{"formula": "FNb2O7Sb", "sg": "#65", "case": "+3% equibiaxial strain in (001)", "xc": "RS-DDH", "calculated Eg (direct) [eV]": 3.290}
{"formula": "Cd5SeTe4", "sg": "#82", "case": "+6.75% [110]/[001] shear strain", "xc": "PBEsol", "me* [m0]": 0.05}
{"formula": "Cs2TlAlCl6", "sg": "Fm-3m", "case": "-1.5% biaxial strain in the (111) plane", "xc": "TASK", "directionally averaged hole effective mass (harmonic mean) [m0]": 1.617}
{"formula": "AlLa2O6Sc", "sg": "#12", "xc": "optB88-vdW", "calculated Eg (direct) [eV]": 4.192}
{"formula": "RbLiSe", "sg": "P4/nmm", "case": "+1.2% uniaxial strain along [100]", "xc": "PBE0@PBE", "calculated energy band gap [eV]": 4.08}
{"formula": "CGaMnNb", "sg": "#187", "xc": "PBEsol", "volumetric mass density [g/cm3]": 7.650, "average nearest-neighbor distance [Å]": 2.188, "unit cell dimension a [Å]": 3.026, "c lattice constant [Å]": 12.57, "mean distance d_avg of the 3 nearest atoms from the Nb site [Å]": 2.189}
{"formula": "Cl3FFeTl2", "sg": "#71", "xc": "HSE06", "remark": "not the ground state", "largest local spin magnetic moment μ_spin [μB]": 3.571}
{"formula": "CsPdSe2Tl", "sg": "#44", "xc": "HSE06", "calculated energy band gap [eV]": 1.29}
{"formula": "AsCeORu", "sg": "#129", "xc": "r2SCAN+SOC", "N(E) within ~0.2 eV of EF [states/eV per atom]": 0.717, "largest local spin magnetic moment μ_spin [μB]": 0.664, "largest orbital moment magnitude on any atom [μB]": 0.253}
{"formula": "AgHgRbTe2", "sg": "#119", "xc": "r2SCAN", "volume per atom [Å^3/atom]": 32.8}
{"formula": "CSi7", "sg": "#6", "case": "at 2.5 gigapascals", "xc": "v2-sregTM", "N(E) within ~0.2 eV of EF [states/eV per atom]": 0.069}
{"formula": "ruthenium tetroxide", "sg": "#15", "xc": "PET-MAD-S 1.6+D3(BJ) (machine-learned potential)", "volume per atom [Å^3/atom]": 15.2}
{"formula": "BaSrCuO2F2", "sg": "Cmcm", "xc": "r2SCAN", "calculated energy band gap [eV]": 0.00}
{"formula": "Cr2Pd3Pt5", "sg": "Pm", "case": "spins ferromagnetic", "xc": "PBEsol", "formation energy [eV atom⁻¹]": -0.10}
{"formula": "K2SrMnV2O8", "sg": "P-3m1", "xc": "N12", "remark": "doubtful: it includes the strain energy of another functional's geometry", "formation energy [eV atom⁻¹]": -2.23}
{"formula": "TaMo3Se8", "sg": "P-6m2", "xc": "r2SCAN+rVV10", "N(E) within ~0.4 eV of EF [states/eV per atom]": 0.199}